AgFe2GaTe4 (I-42m, No. 121) / UppASD on a fit to orders in HSE06 / Néel temperature used in the spin-dynamics simulation: 310 K / highest-energy magnon linewidth at room temperature: 5.0 THz
rhombohedral bismuth iron oxide / UppASD on a fit to orders in HSE06 / Néel temperature used in the spin-dynamics simulation: 702 K / highest magnon frequency at room temperature: 16.0 THz / highest-energy magnon linewidth at room temperature: 1.2 THz
AgFe2InTe4 (I-42m, No. 121) / UppASD on a fit to orders in HSE06 / Néel temperature used in the spin-dynamics simulation: 278 K